DFT results

bare Co(0001), reacted SiH3Cl (split into ClH2Si (on Co) and H (on Co)), coverage 1.19 per nm²
functional: r²SCAN on r²SCAN+rVV10 geometries
remark: other products may be lower
Φ (with adsorbate): 4.85 eV

zinc-blende InP (F-43m), P on In's site next to S on P's site, charge +1, C3v symmetry, local vibrational mode: the 2nd highest of 6 found about its light atoms
functional: HSE06 at r²SCAN's lattice
remark: further local modes may be missing
ω_harm (64-site cell, 1 k-point): 375 cm^-1

additional yttrium atom in an amorphous SiOCN matrix containing 11% hydrogen, q = +2 e, Fermi level in mid-gap, arithmetic mean over the global-minimum sites of the cells
functional: r²SCAN
remark: not checked against measurements; the glass is a bond-switching model
solution energy with bulk yttrium as the reference state: 0.13 eV
solution energy (atomic Y reference): -3.98 eV

the transition state of the gas-phase protolysis Si(CH3)2(N(CH3)2)(NH2) + NH3 → Si(CH3)(N(CH3)2)(NH2)2 + CH4, singlet path
functional: ωB97X-D3(BJ)
r(Si–C) for the bond being broken: 2.42 angstrom
Mayer bond index of the breaking Si···C bond: 0.54
r(H–N) for the bond being broken: 1.15 angstrom
Mayer bond index of the breaking H···N bond: 0.60
length of the forming Si–N bond: 1.88 angstrom
Mayer bond order (MBO) of the Si–N bond being formed: 0.72

beta-silicon nitride (P63/m), complex formed by a silicon-on-nitrogen antisite defect and a titanium dopant on a silicon site (Si_N–Ti_Si), charge +3, spin 1, on the N site with 3 Si at a mean 1.74 Å, about Cs symmetry, nucleus: Si with 4 N at 1.70 to 1.76 Å, 2.8 Å from the atom with the most spin
functional: r²SCAN on HSE06 geometries
site spin magnetisation (Voronoi-cell integration): 0.009 electrons

HfO2/SiO2 on Si0.75Ge0.25(001) strained to Si, Si atom (bonded to 1 H at 1.49 Å, 2 Si at 2.35 to 2.36 Å and 1 Ge at 2.40 Å; bonded to the added H; 1.5 Å into the Si0.75Ge0.25 from the Si0.75Ge0.25/SiO2 interface at the channel's upper face) at a Si vacancy with added H (charge 0; spin moment 1 μB; 2.7 Å into the Si0.75Ge0.25 from the Si0.75Ge0.25/SiO2 interface at the channel's upper face) in a stack
functional: HSE06 ΔSCF
remark: atoms' shifts narrowly missed their lab check; one small model of the interface; the alloy is an ordered stand-in; the mean of any spin-split line; the frozen core made Si's shifts 12% too large in test molecules
Si 2p core-level shift (CLS) referenced to the same atom in the defect-free cell: -0.05 eV

GaF3(01-12) with one added GaF3 unit, reaction Ga* + 3 F* + SiI4(g) → GaF2I(g) + SiFI3(g) at the added Ga atom (originally bonded to 6 F), 2.01 nm² supercell
functional: ωB97M-V//r²SCAN+rVV10
remark: r2SCAN+rVV10 missed its lab check on which materials etch
ΔE_rxn per atom removed (overall reaction): 1.58 eV

ring-opening reaction of cyclo[CCCH2CH2CH(O)CCHCH]* to adsorbed CHCHCCH(O)CH2CH2CC over Ir(100)
functional: harmonic transition-state theory on rev-vdW-DF2
remark: this method missed its lab check on barriers
log10 of the rate constant of the forward reaction in s⁻¹ at 200 °C: 5.4
log10 of the rate constant of the forward reaction in s⁻¹ at 300 °C: 6.8
log10 of the rate constant of the forward reaction in s⁻¹ at 400 °C: 7.7
log10 k_r (s⁻¹) for the reverse reaction at 300 °C: -1.6

clean NiSi(010) surface (indexed in Pnma with b as the shortest axis), surface Ni atom (bonded to 4 Si, and to S of the adsorbate; 0.2 Å above the adsorbate-free surface's top heavy atom) beside reacted SF4 (split into F2S (on Ni) and 2 × F (on Si)), surface coverage 0.89 nm⁻²
functional: PBEsol ΔSCF on r²SCAN+rVV10 geometries
remark: its lab check passed, but had no case like this; the thin slab distorts; the surface is metastable, as it has a lower form; its calibration, in a metal, may not carry over; other products may be lower
E_B(Ni 2p3/2) (E_F = 0, calibrated to one experimental line): 853.48 eV

free-standing (100) slab of nonpolar orthorhombic (Pbcn) HfO2 with 5 cation layers, hkl relative to a 4.9 Å × 5.7 Å × 5.2 Å cell, unpassivated
functional: LDA on r²SCAN+rVV10 geometries
remark: not checked against measurements; it may have no barrier to the lower form; only metastable
specific surface energy (mean of both faces): 2.13 J m-2
energy with respect to the bulk monoclinic (P21/c) phase: 973.1 meV per cation
absolute value of the vacuum-level discontinuity across the film: 0.00 eV

amorphous Ga2O3 (a-Ga2O3), O atom (bonded to 3 Ga; 3.96 Å from the defect) at an O vacancy holding one H (charge +1; as H on metal; the missing O was bonded to 3 Ga; nearest metals Ga at 2.0 Å, Ga at 2.0 Å, Ga at 2.2 Å, Ga at 3.1 Å and Ga at 3.3 Å)
functional: r²SCAN
remark: such values missed their lab check; a learned potential made the glass
C_Q(¹⁷O): 5.78 MHz
electric-field-gradient (EFG) asymmetry η: 0.09

Si0.5Ge0.5(100) surface with OH bound to the Si atom and H to the Ge atom of each dimer, on alternating sides of the row, In atom (in C2H6In; bonded to 2 C, and to O of the surface) of the adsorbed product of the step O-H* + InMe3 → O-InMe2* + CH4, surface coverage 0.82 nm⁻²
functional: PBEsol ΔSCF on r²SCAN+rVV10 geometries
remark: its lab check passed, but had no case like this; one random arrangement of the alloy; its calibration, in a metal, may not carry over; the product may have lower forms
In 3d5/2 core-level binding energy (CLBE, from the surface's pre-adsorption vacuum level, aligned to one measured peak): 449.46 eV